{"compound": "Na7Fe3O10", "space_group": "C2/m", "method": "r²SCAN+U", "remark": "the magnetic order is undecided", "largest local moment [μ_B]": 3.97, "volume magnetization μ0M [T]": 0.00, "energy of the lowest non-ferromagnetic order relative to the ferromagnetic state [meV per magnetic atom]": -1}
{"compound": "Be11CP6", "space_group": "R3", "method": "diffusion Monte Carlo on cohesion (with LDA's fixed nodes, against r²SCAN+rVV10)", "diffusion Monte Carlo correction to the cohesive energy [eV per atom]": -0.43}
{"compound": "MgZnS2", "space_group": "I-42d", "method": "DFT (r2SCAN)", "ρ_calc [g cm⁻³]": 3.03, "energy relative to competing phases [meV atom⁻¹]": 26, "cohesive energy (E_coh) [eV per atom]": 3.58}
{"compound": "NbMo3O8", "space_group": "P1", "method": "DFT (r2SCAN)", "theoretical E_gap [eV]": 0.00}
{"compound": "double perovskite dicesium sodium yttrium hexachloride", "method": "an optimally tuned hybrid with spin-orbit coupling", "theoretical E_gap [eV]": 8.90}
{"compound": "Li2CoS2", "space_group": "P42/nmc", "method": "r²SCAN+rVV10", "volume [A^3/atom]": 16.3}
{"compound": "LaCu3O4", "space_group": "Pm-3n", "method": "DFT-PBE", "heat of formation [eV per atom]": -1.39}
{"compound": "CsBaCl3", "space_group": "Imma", "method": "hybrid DFT (HSE06)", "theoretical E_gap [eV]": 6.43}